Calculated properties

formula & symmetry & case & method & remark & result \\
\hline
La6ZnIn & I4/mmm & - & HSE & doubtful: it includes the strain energy of another functional's geometry & E$_{form}$ -0.22 eV per atom \\
ordered Sc$_{0.8}$Al$_{0.2}$N & I4/m & neutral nitrogen vacancy (VN) (next to 2 Al and 4 Sc), 30-atom host supercell & HSE & - & theoretical largest gap near E$_F$ 0.644 eV; theoretical occupied-unoccupied gap 0.000 eV \\